compound & system & functional & remark & E$_{diss}$ at 0 K [eV] \\
\hline
gas-phase dissociation Mg(EtCp)2⁻ → Mg(EtCp)⁻ + EtCp & - & ωB97M-V//ωB97X-D3(BJ) & not checked against measurements; the ion is at best metastable & 1.98 \\
the gas-phase dissociation GeHFCl⁻ → GeFCl + H⁻ & - & ωB97M-V//ωB97X-D3(BJ) & not checked against measurements & 3.20 \\
the gas-phase dissociation CFCl2⁻ → CFCl⁻ + Cl & - & ωB97M-V//ωB97X-D3(BJ) & not checked against measurements & 3.56 \\
gas-phase dissociation GeF4(NCMe)⁺ (in loosely held pieces) → GeF4 + MeCN⁺ & NCMe: acetonitrile & ωB97M-V//ωB97X-D3(BJ) & not checked against measurements & 0.36 \\
the gas-phase dissociation C4F10⁻ (much stretched) → C2F5⁻ + C2F5 & parent molecule: decafluorobutane & ωB97M-V//ωB97X-D3(BJ) & not checked against measurements & 1.86 \\
RhI$_{2}$⁻ formation by gas-phase elimination of atomic O from RhOI$_{2}$⁻ & - & ωB97M-V//ωB97X-D3(BJ) & not checked against measurements; unsure, as CCSD(T) disagrees & 3.28 \\
gas-phase dissociation InEt(hmds)⁻ → InEt⁻ + hmds & hmds: bis(trimethylsilyl)amido & ωB97M-V//ωB97X-D3(BJ) & not checked against measurements & 3.86 \\
gas-phase dissociation TeEtCl⁺ → TeCl⁺ + C2H5 & - & ωB97M-V//ωB97X-D3(BJ) & not checked against measurements & 2.83 \\
gas-phase elimination of an atomic oxygen anion from BOCl⁻ to leave BCl & - & ωB97M-V//ωB97X-D3(BJ) & not checked against measurements & 6.83 \\
reaction ReH$_{2}$⁺(g) → ReH(g) + H⁺(g) & - & ωB97M-V//ωB97X-D3(BJ) & not checked against measurements & 8.37 \\
the gas-phase dissociation PGMEA⁺ (rearranged) → CH3OCH2CHCH3⁺ (rearranged) + OAc & parent molecule: 1-methoxy-2-propyl acetate & ωB97M-V//ωB97X-D3(BJ) & not checked against measurements & 1.47 \\
gas-phase cleavage of Hf(SH)$_{2}$⁺ into Hf(SH) and SH with charge retention on SH & - & ωB97M-V//ωB97X-D3(BJ) & not checked against measurements & 7.24 \\
the gas-phase dissociation CoCl(NH2)⁺ → CoCl⁺ + NH2 & - & ωB97M-V//ωB97X-D3(BJ) & not checked against measurements; a ground state's spin is unsure & 2.76 \\
gas-phase dissociation tBuCl⁻ (in loosely held pieces) → CH3CClCH3 + CH3⁻ & parent molecule: tert-butyl chloride & ωB97M-V//ωB97X-D3(BJ) & not checked against measurements & 3.93 \\
gas-phase fragmentation of precursor ion (SiH$_{3}$)$_{2}$O⁺ to product ion SiH$_{3}$⁺ and neutral SiH$_{3}$O & - & ωB97M-V//ωB97X-D3(BJ) & not checked against measurements & 2.83 \\
gas-phase dissociation RuCpCl(CO)⁺ → RuCpCl⁺ + CO & - & ωB97M-V//ωB97X-D3(BJ) & not checked against measurements & 1.27 \\
gas-phase elimination of an atomic hydrogen anion from RhH$_{3}$⁻ to leave RhH$_{2}$ & - & ωB97M-V//ωB97X-D3(BJ) & not checked against measurements & 2.59 \\
gas-phase dissociation In(OiPr)2⁺ → In(OiPr) + OiPr⁺ (rearranged) & - & ωB97M-V//ωB97X-D3(BJ) & not checked against measurements; the ion is at best metastable & -0.09 \\
gas-phase dissociation Hf(CH2SiMe3)Cl3⁻ → HfCl3⁻ + CH2SiMe3 & - & ωB97M-V//ωB97X-D3(BJ) & not checked against measurements & 3.09 \\
the gas-phase dissociation NMe⁺ (rearranged) → N⁺ + CH3 & - & ωB97M-V//ωB97X-D3(BJ) & not checked against measurements & 10.20 \\
gas-phase dissociation InMeI2⁺ → InMeI + I⁺ & - & ωB97M-V//ωB97X-D3(BJ) & not checked against measurements & 4.27 \\
gas-phase dissociation GaMe3(AsH3)⁻ → GaMe3⁻ + AsH3 & - & ωB97M-V//ωB97X-D3(BJ) & not checked against measurements; the ion is at best metastable; a dipole-bound anion wouldn't show in this basis & 0.33 \\
gas-phase dissociation InMe(OtBu)⁻ → In(OtBu)⁻ + CH3 & - & ωB97M-V//ωB97X-D3(BJ) & not checked against measurements & 2.31 \\
gas-phase dissociation SnH3(NHtBu)⁺ → SnH2(NHtBu) + H⁺ & - & ωB97M-V//ωB97X-D3(BJ) & not checked against measurements & 8.75 \\